1. Al7 Nb6 (R-3m): r²SCAN (remark: metallic, and in good metals electrons carry most of the heat) ratio of bulk modulus to shear modulus 1.61, longitudinal wave velocity 7.00 km/s, transverse speed of sound 4.08 km/s, average speed of sound 4.53 km/s, Debye characteristic temperature 532 K, minimum lattice thermal conductivity κ_min 1.3 W/(m K)